DFT results

Within r2SCAN, a neutral Ta vacancy (VTa) (4-fold site) in T2-Ta5B2Si (32-site supercell, all Δμ = 0 relative to the elemental phases) is found to have a formation energy of 2.96 eV. Within LDA, the Mo2RhNi(1 0 0) surface (space group I4/mmm, tetragonal) (3.7 Å thin film) is found to have a work function of 4.72 eV. Within PBEsol, the NbNi(1 1 0) surface (space group P4/mmm, tetragonal) (5.7 Å thin film) is found to have a density of states within about 0.2 eV of the Fermi level of 0.992 states/eV per atom. Within r²SCAN+rVV10, Zn-site Co (CoZn) in zinc telluride (space group P6422, hexagonal) (1 out of 12) is found to have a substitution energy of 1.16 eV.